{"compound": "chlorinated monoclinic HfO2(-111) with 2.3 terminal Cl per nm² and 6.9 bridging Cl per nm²", "system": "one impact of a neutral 15 eV Ar atom, incident along the normal, aimed at a point 0.1 Å from the highest atom, which is Cl, on a line that passes 0.07 Å from Cl 2.1 Å above the top and 0.70 Å from Hf 0.2 Å below the top, slab at 0 K", "method": "r²SCAN molecular dynamics", "remark": "not checked against measurements; one trajectory, not a mean", "angle of emergence of the backscattered Ar from the normal [°]": 37, "angle between the incident and final velocities of the scattered Ar [°]": 143}